DFT results

Within AM05, PdCrO4 (space group Cmmm) (spins 120° spiral) is found to have a net magnetization of 0.0 μ_B/atom.
Within DFT (PBEsol), Fe$_{2}$NiB (space group I-4) is found to have a net magnetization of 1.0 μ_B/atom.
Rb$_{2}$CsRuF$_{6}$ (space group Fm-3m) was studied in DFT (r2SCAN), where its net magnetization equals 0.1 μ_B/atom.
When CoPd (Fm-3m) is measured, the saturation moment per atom is 1.16 μB (extrapolated to 0 K and infinite field, magnetic induction). Within vdW-DF, CoPd (space group Pmma) is found to have a net magnetization of 1.1 μ_B/atom.
VCo2 (space group Immm) was studied in WC, where its net magnetization equals 0.4 μ_B/atom.
Within DFT-LDA, UAl$_{3}$ (space group Pm-3m) (+2.25% [001] uniaxial strain) (remark: not the ground state) is found to have a net magnetization of 0.5 μ_B/atom.
PtPdFe3 (space group I4mm) was studied in DFT (PBEsol), where its net magnetization equals 1.7 μ_B/atom.
Co$_{2}$Al$_{3}$ (space group I4/mmm) (under 4.5 GPa) was studied in BLYP, where its net magnetization equals 0.2 μ_B/atom.
Within DFT (r2SCAN), Ca$_{3}$CoO (space group Pm-3m) (remark: doubtful) is found to have a net magnetization of 0.1 μ_B/atom.
Within AM05, Ti$_{2}$AuAg (space group Pmm2) is found to have a net magnetization of 0.4 μ_B/atom.
Within hybrid DFT (HSE06), MgMn$_{4}$S$_{4}$Te (space group I-4m2) is found to have a net magnetization of 2.0 μ_B/atom.
La$_{2}$Fe$_{17}$ (space group R-3m) was studied in DFT-LDA, where its net magnetization equals 1.3 μ_B/atom.